First-principles data

With r²SCAN+U, we obtain for TiAsO4 in Cm, #8 a mean electron mass of 5.50 electron masses. Calculations on La2OSe2 in P21/c, #14 with r²SCAN shifted to the HSE06 gap yield a refractive index at 589 nm (at 40° from a) of 2.58, a refractive index at 589 nm (along b) of 2.65 and a refractive index at 589 nm (at 30° from c) of 2.67. Calculations on Cu3Sc3GeSi2 in P-62m, #189 with r2SCAN yield a shear modulus of 79.1 GPa, a Young's modulus of 194 GPa, a Poisson ratio of 0.22, a density of 5.34 g/cm³, a hydrostatic bulk modulus of 116 GPa and a universal anisotropy index of 0.18. With r2SCAN, we obtain for PbBa2B6O12 in R-3c, #167 a field gradient Vzz (Ba) of 10.3 ×10²¹ V/m², a field gradient's asymmetry (Ba) of 0.00, a quadrupole coupling size (Ba) of 58.8 MHz, a highest NQR line (Ba) of 29.4 MHz, a field gradient Vzz (Pb) of -15.8 ×10²¹ V/m² and a field gradient's asymmetry (Pb) of 0.00. With r2SCAN, we obtain for Sr2Zr3O8 in C2/m an electron density of states mass of 1.5 m_e, an effective density of conduction states at 300 K of 4.7e+19 per cm³, a distance to the next conduction band of 0.25 eV, a hole mass of 2.9 m_e, a hole density of states mass of 4.8 m_e and an effective density of valence states at 300 K of 2.7e+20 per cm³. With r2SCAN, we obtain for Ir8Nb in I4/mmm, #139 a calculated band gap with spin-orbit coupling of 0.00 eV. Calculations on TiRbF5 in Imma, #74 with HSE06 yield a calculated least direct gap of 6.25 eV and a calculated band gap with spin-orbit coupling of 6.25 eV. Calculations on Cu3AgO2 in R-3m, #166 with r²SCAN shifted to the HSE06 gap yield a refractive index at 589 nm (across c) of 3.06 and a refractive index at 589 nm (along c) of 2.67. Calculations on Ba3Ti20O40 in C2/m with r²SCAN+U yield a density of 4.36 g/cm³. Calculations on the 193Ir nuclear gamma resonance (NGR) spectrum of IrRh2Hf3 in P-3m1, #164 with r2SCAN yield an isomer shift against Ir metal (Ir) of 2.17 mm/s. Calculations on Sr2GeTe4 in P21/m with r²SCAN+rVV10 yield a mean Bader basin volume (Sr) of 21.1 Å³, a mean Bader basin volume (Ge) of 19.0 Å³ and a mean Bader basin volume (Te) of 45.5 Å³. Calculations on K2Mn(SO4)F3 in Pbcn with r²SCAN+U (remark: elastically unstable) yield an elastic constant (C11) of 56.2 GPa, an elastic constant (C12) of 28.6 GPa, an elastic constant (C13) of 17.5 GPa, an elastic constant (C22) of 56.7 GPa, an elastic constant (C23) of 21.7 GPa and an elastic constant (C33) of 61.4 GPa.